## Ge3SiO8 (P2/m), +2.4% biaxial strain in the (010) plane, other dimensions held
DFT-PBEsol results
remark: doubtful
strain energy: 14.71 meV/atom

## Se3 Zr1 (P21/m, #11), +0.75% uniaxial strain along [100]
rev-vdW-DF2 results
strain energy: 0.291 meV/atom
uniaxial tensile stress (negative in compression): 0.678 GPa

## Al1 Ga2 In1 O6 (Cm, #8), +1% biaxial strain in the (100) plane
SevenNet-l3i5 (machine-learned potential) results
strain energy: 1.717 meV/atom
average of the two in-plane principal stresses (tension taken as positive): 2.358 GPa

## Ba2 Hg1 O4 Zn1 (P2, #3), +1.5% biaxial strain in the (100) plane
MACE-MPA-0 (machine-learned potential) results
strain energy: 2.568 meV/atom
average of the two in-plane principal stresses (tension taken as positive): 1.411 GPa

## C4 Mo1 Ta2 V1 (R-3m, #166), +0.5% biaxial strain in the (0001) plane
PET-OMAD-S (machine-learned potential) results
strain energy: 0.768 meV/atom
average of the two in-plane principal stresses (tension taken as positive): 2.419 GPa

## 3R-MoSSe (R3m, #160), +1% biaxial strain in the (0001) plane
SevenNet-0+D3(BJ) (machine-learned potential) results
strain energy: 2.480 meV/atom
average of the two in-plane principal stresses (tension taken as positive): 2.134 GPa

## S1 Te3 W2, two-dimensional crystal, -1.5% biaxial strain in its plane
PET-OMat-S (machine-learned potential) results
strain energy: 5.550 meV/atom
average in-plane stress (tensile positive): -1.755 N/m

## Pb4SSe2Te (C2/m), +1% uniaxial strain along [010]
DFT-PBEsol results
strain energy: 0.486 meV/atom
uniaxial tensile stress (negative in compression): 0.556 GPa

## AlSb (Cmcm), +3% uniaxial strain along [010]
DFT-PBE results
remark: doubtful
strain energy: 1.075 meV/atom

## Fe1 Mn1 Ni1 (Fmm2, #42), +2% uniaxial strain along [100], other dimensions held
MEAM (force field) results
strain energy: 2.867 meV/atom
uniaxial tensile stress (negative in compression): 3.842 GPa

## Mg1 O4 Zn3 (P3m1, #156), -3% uniaxial strain along [0001], other dimensions held
rigid-ion Morse (force field) results
strain energy: 5.161 meV/atom
uniaxial tensile stress (negative in compression): -4.576 GPa

## Hg5 S4 Te1 (I-4m2, #119), +3% biaxial strain in the (100) plane, other dimensions held
DFT-PBEsol results
strain energy: 17.51 meV/atom
average of the two in-plane principal stresses (tension taken as positive): 3.236 GPa

## Hf1 N2 Zr1 (P4/mmm, #123), +2.4% biaxial strain in the (001) plane
MACE-MPA-0 (machine-learned potential) results
strain energy: 21.34 meV/atom
average of the two in-plane principal stresses (tension taken as positive): 11.25 GPa

## Al1 B4 N5 (R3m, #160), -2% biaxial strain in the (10-10) plane
GFN1-xTB (tight binding) results
strain energy: 12.68 meV/atom
average of the two in-plane principal stresses (tension taken as positive): -15.15 GPa

## Bi2 Fe1 O6 Ru1 (R3, #146), -2.4% biaxial strain in the (0001) plane
MACE-MPA-0 (machine-learned potential) results
strain energy: 9.508 meV/atom
average of the two in-plane principal stresses (tension taken as positive): -4.955 GPa

## Fe6Co5Ni (Pmmm), -1.6% uniaxial strain along [010]
EAM (force field) results
strain energy: 0.580 meV/atom
uniaxial tensile stress (negative in compression): -1.025 GPa

## Na2CaNI (P4/mmm), +1.5% uniaxial strain along [100]
DFT-PBE results
strain energy: 0.689 meV/atom
uniaxial tensile stress (negative in compression): 0.615 GPa

## tetragonal SrZrO3 (I4/mcm, #140), -3% uniaxial strain along [110], other dimensions held
rigid-ion Morse (force field) results
strain energy: 14.19 meV/atom
uniaxial tensile stress (negative in compression): -11.20 GPa

## Co3 Fe1 Mn1 Ni3 (P4mm, #99), +2.25% biaxial strain in the (001) plane, other dimensions held
DFT-PBEsol results
remark: doubtful
strain energy: 12.83 meV/atom

## Mn2PtNi5 (Pmmm), +1% uniaxial strain along [100]
PET-OMat-S (machine-learned potential) results
strain energy: 0.529 meV/atom
uniaxial tensile stress (negative in compression): 1.490 GPa

## C2 Cr1 Mo1 (P63/mmc, #194), -2% biaxial strain in the (0001) plane
PET-OMat-S (machine-learned potential) results
strain energy: 15.15 meV/atom
average of the two in-plane principal stresses (tension taken as positive): -13.00 GPa

## Cs2 Ge1 I6 Pb1 (Fm-3m, #225), +1% biaxial strain in the (001) plane
PET-OMat-S (machine-learned potential) results
strain energy: 1.196 meV/atom
average of the two in-plane principal stresses (tension taken as positive): 0.391 GPa

## rutile-type RuO2, -3.6% biaxial strain in the (001) plane, other dimensions held
PET-OMAD-S (machine-learned potential) results
strain energy: 49.44 meV/atom
average of the two in-plane principal stresses (tension taken as positive): -23.38 GPa

## Ge13 Si1 (R3m, #160), +1.5% biaxial strain in the (10-10) plane
DFT-PBEsol results
strain energy: 4.666 meV/atom
average of the two in-plane principal stresses (tension taken as positive): 2.085 GPa